Simulation summary

| formula | case | method | minimum non-bonding separation of adsorbate Br from surface Al [angstrom] | largest Br-Br bond length change upon adsorption [angstrom] |
|---|---|---|---|---|
| Br2 on fluorinated α-Al2O3(0001), bridging F density 15.3 × 10¹⁴ cm⁻² | coverage 0.73 per nm², intact | r²SCAN+rVV10 | 3.98 | 0.001 |